Calculations on the hydrolysis of the Ge-Ge bond in Ge(GeH<sub>3</sub>)(OH)<sub>2</sub>-GeH<sub>3</sub> (a cluster model of germanium) in aqueous solution (4 further explicit waters, in pure water, associative path) with ωB97M-V/C-PCM//B3LYP-D4 (remark: this method missed its lab check) yield a reactant-complex free energy at 25 °C, referenced to the free reactants of 16.6 kJ mol⁻¹, a relative Gibbs energy of intermediate 1 (adduct, 25 °C, separated reactants = 0) of 100.3 kJ mol⁻¹, a G<sub>rel</sub> of intermediate 2 after bond scission and attachment of a new group to the center (25 °C, reference: separated reactants) of 144.4 kJ mol⁻¹ and a G(product complex) − G(separated reactants) at 25 °C of 16.7 kJ mol⁻¹.